DFT results

KMnF3 (space group #62); r²SCAN+U; energy offset ΔE to the next same-spin valence band: 0.00 eV
BaOsTeO6 (space group #149); r²SCAN; energy offset ΔE to the next same-spin valence band: 0.70 eV
CoCd4Po5 (space group I-4); r²SCAN+rVV10; energy offset ΔE to the next same-spin valence band: 0.00 eV
Na2CuScF7 (space group #62); r²SCAN; energy offset ΔE to the next same-spin valence band: 0.00 eV
PbCrReO6 (space group P312); r²SCAN+U; energy offset ΔE to the next same-spin valence band: 0.18 eV
MnGa2TeS3 (space group #1); r²SCAN; energy offset ΔE to the next same-spin valence band: 0.16 eV
Tl2PbPaCl8 (space group Pmmm); r²SCAN+rVV10; energy offset ΔE to the next same-spin valence band: 1.41 eV
α-Gd2NCl3; r²SCAN; energy offset ΔE to the next same-spin valence band: 0.00 eV
BaSb(PO4)2 (space group #147); r²SCAN; energy offset ΔE to the next same-spin valence band: 2.27 eV
NaLiFeCl4 (space group Imma); r²SCAN+U; energy offset ΔE to the next same-spin valence band: 0.01 eV
MgCoCrS4 (space group #74); r²SCAN; energy offset ΔE to the next same-spin valence band: 0.00 eV
NaSrMnH6 (space group #216); r²SCAN; energy offset ΔE to the next same-spin valence band: 1.30 eV